Crystal; Case; Functional; Remark; Change in the vacuum electrostatic potential offset V_top − V_bottom [V]; Shift in mean atomic-site electrostatic potential of PtSe2 with respect to that of the polar layer [V]
heterobilayer with PtSe2 on top of polar CuBiP2S6; √3×√3 on 1×1 cells, rotated by 30°, the polar layer strained to fit, as the polar layer's dipole switches from away from PtSe2 to toward it; rev-vdW-DF2; not checked against measurements; 0.632; 0.400